Computed values

compound, space group, functional, formation enthalpy [eV/atom]
tetragonal SrPdZn3, I4mm, AM05, -0.32